| Crystal | System | Theory | Result |
|---|---|---|---|
| alpha-Al<sub>2</sub>O<sub>3</sub> | Pt<sub>Al</sub>, charge -1, spin 1, about C3 symmetry, nucleus: Al with 6 O at 1.89 to 1.95 Å, 2.71 Å from the atom with the most spin | HSE06 hybrid DFT | ²⁷Al C<sub>Q</sub> 2.27 MHz; EFG asymmetry (V<sub>xx</sub> − V<sub>yy</sub>)/V<sub>zz</sub> 0.00; local spin population from Voronoi analysis -0.004 electrons; s-orbital spin population in the atom's PAW sphere -0.001 electrons; p-projected spin magnetization within the atom's PAW sphere -0.002 electrons; integrated d spin density inside the atomic PAW sphere -0.001 electrons |
| AlN | (Ca<sub>Al</sub> + Sc<sub>Al</sub>) complex, charge 0, spin 1/2, about C1 symmetry, nucleus: Al with 4 N at 1.86 to 1.90 Å, 1.9 Å from the atom with the most spin | DD-PBE0 on HSE06 geometries | ²⁷Al C<sub>Q</sub> 6.41 MHz; local spin population from Voronoi analysis -0.004 electrons |